Computed values

## ordered Ge0.5SiSn0.5C (space group Imm2, orthorhombic), under 6 GPa
r²SCAN results
largest C–ligand distance in the first coordination shell: 1.994 Å
volume strain ε_V: -4.176 %

## ordered W0.8Mo0.2C (space group Cm, monoclinic), under 5 GPa
r²SCAN results
largest C–ligand distance in the first coordination shell: 2.196 Å
volume strain ε_V: -1.232 %

## C2N3Nb6Si (space group Amm2, orthorhombic), uniaxially strained by +1.6% along [001]
r²SCAN results
largest C–ligand distance in the first coordination shell: 2.288 Å
avg. transverse strain ε_T: -0.365 %

## SiCN2H5BrCl2 (space group Pmm2, orthorhombic), under 1 GPa
rev-vdW-DF2 results
largest C–ligand distance in the first coordination shell: 1.091 Å
volume strain ε_V: -4.378 %

## B2C3O3Zn6 (space group Pmm2, orthorhombic), under 12 GPa
PBE results
largest C–ligand distance in the first coordination shell: 2.438 Å
volume strain ε_V: -13.91 %

## CMo2N2Ta (space group Cm, monoclinic), (100) in-plane biaxial strain of -0.8%
PBEsol results
largest C–ligand distance in the first coordination shell: 2.205 Å
lattice strain Δd/d_0 of the (100) planes: 0.451 %

## C5Ge6Si (space group Cm, monoclinic), under 8 GPa
r²SCAN results
largest C–ligand distance in the first coordination shell: 2.174 Å
volume strain ε_V: -5.356 %

## CHf2N3Zr2 (space group Imm2, orthorhombic), (010) in-plane biaxial strain of -1%
PBEsol results
largest C–ligand distance in the first coordination shell: 2.284 Å
lattice strain Δd/d_0 of the (010) planes: 0.375 %

## C7GeSi8 (space group Pm, monoclinic), uniaxially strained by +0.75% along [001]
PBE results
largest C–ligand distance in the first coordination shell: 2.002 Å
avg. transverse strain ε_T: -0.146 %

## ZrTa2W3C6 (space group Cm), +1.6% uniaxial strain along [010]
PBE results
largest C–ligand distance in the first coordination shell: 2.349 Å
avg. transverse strain ε_T: -0.481 %

## CGe2O6 (space group C222, orthorhombic), under 7.5 GPa
PBE results
largest C–ligand distance in the first coordination shell: 1.377 Å
volume strain ε_V: -6.295 %

## CN3Ti4 (space group C2/m, monoclinic), (001) in-plane biaxial strain of +0.75%
r²SCAN results
largest C–ligand distance in the first coordination shell: 2.132 Å
lattice strain Δd/d_0 of the (001) planes: -0.385 %

## CCsNS (space group Pnma, orthorhombic)
PBEsol results
largest C–ligand distance in the first coordination shell: 1.192 Å

## CCrNTi (space group Cm, monoclinic), under 3 GPa
PBEsol results
largest C–ligand distance in the first coordination shell: 2.104 Å
volume strain ε_V: -1.060 %

## CN2NbTi2 (space group Amm2, orthorhombic), (100) in-plane biaxial strain of +0.5%
r²SCAN results
largest C–ligand distance in the first coordination shell: 2.190 Å
lattice strain Δd/d_0 of the (100) planes: -0.178 %

## C5Ge2Si4Sn3 (space group Cm, monoclinic), (001) in-plane biaxial strain of -1.6%
PBEsol results
largest C–ligand distance in the first coordination shell: 2.381 Å
lattice strain Δd/d_0 of the (001) planes: 0.959 %

## BC2N (space group Pmm2, orthorhombic), uniaxially strained by +3% along [010]
PBE results
largest C–ligand distance in the first coordination shell: 1.616 Å
avg. transverse strain ε_T: -0.222 %

## C3N3NbTi5 (space group Cm, monoclinic), uniaxially strained by -0.8% along [100]
r²SCAN results
largest C–ligand distance in the first coordination shell: 2.175 Å
avg. transverse strain ε_T: 0.181 %

## CN3Nb4 (space group Imm2, orthorhombic), uniaxially strained by +1.2% along [010]
PBEsol results
largest C–ligand distance in the first coordination shell: 2.228 Å
avg. transverse strain ε_T: -0.200 %

## CGeSi (space group Imm2, orthorhombic), (001) in-plane biaxial strain of +1%
PBEsol results
largest C–ligand distance in the first coordination shell: 2.046 Å
lattice strain Δd/d_0 of the (001) planes: -0.843 %

## IrCS4 (space group P21/c), +0.75% uniaxial strain along [100]
PBEsol results
largest C–ligand distance in the first coordination shell: 1.574 Å
avg. transverse strain ε_T: -0.089 %

## Ta2NbMoC4 (space group Cm), +1.6% biaxial strain in the (001) plane
PBE results
largest C–ligand distance in the first coordination shell: 2.308 Å
lattice strain Δd/d_0 of the (001) planes: -0.881 %

## CGeSi2 (space group Cm, monoclinic), (010) in-plane biaxial strain of -2.4%
PBEsol results
largest C–ligand distance in the first coordination shell: 2.079 Å
lattice strain Δd/d_0 of the (010) planes: 2.233 %

## CGe2N4O2Si (space group P1, triclinic)
PBEsol results
largest C–ligand distance in the first coordination shell: 1.484 Å

## CGe3Si6Sn2 (space group P1, triclinic), (010) in-plane biaxial strain of +1%
PBEsol results
largest C–ligand distance in the first coordination shell: 2.082 Å
lattice strain Δd/d_0 of the (010) planes: -0.698 %

## CHf2N3Ti2 (space group Pmm2, orthorhombic), (010) in-plane biaxial strain of -1.5%
PBE results
largest C–ligand distance in the first coordination shell: 2.243 Å
lattice strain Δd/d_0 of the (010) planes: 0.721 %

## C2Mn5 (space group C2/c, monoclinic), (001) in-plane biaxial strain of -1.5%
PBEsol results
largest C–ligand distance in the first coordination shell: 2.147 Å
lattice strain Δd/d_0 of the (001) planes: 1.326 %

## CGeSiSn (space group Pmm2, orthorhombic)
PBEsol results
largest C–ligand distance in the first coordination shell: 1.901 Å

## C6Hf5Nb (space group C2/m, monoclinic), (001) in-plane biaxial strain of -1%
r²SCAN results
largest C–ligand distance in the first coordination shell: 2.320 Å
lattice strain Δd/d_0 of the (001) planes: 0.489 %

## C4Ta3W (space group C2/m, monoclinic), (001) in-plane biaxial strain of -3%
PBE results
largest C–ligand distance in the first coordination shell: 2.289 Å
lattice strain Δd/d_0 of the (001) planes: 2.042 %

## Zr3CN2 (space group C2/m), +2% uniaxial strain along [100]
PBE results
largest C–ligand distance in the first coordination shell: 2.350 Å
avg. transverse strain ε_T: -0.454 %

## CN4Ta4V (space group Cm, monoclinic), uniaxially strained by -1.5% along [001]
r²SCAN results
largest C–ligand distance in the first coordination shell: 2.244 Å
avg. transverse strain ε_T: 0.375 %